First-principles data

Calculations on InCr4Mo (F-43m) with DFT-PBEsol yield a bulk elastic modulus of 233 GPa. With GAM, we obtain for GaInS3 (P61) (at 3 GPa) a reciprocal of the direction-averaged inverse hole effective mass of 1.839 m0. With DFT-r2SCAN, we obtain for Ni2Au3Ca (P6/mmm) (on the lattice of BaAu3Ni2) a computed VBM–CBM gap of 0.00 eV. Calculations on TiBi2SrO6 (R3) (at 6 GPa) with TPSSh yield a computed lowest direct band-gap energy E_dir of 3.750 eV.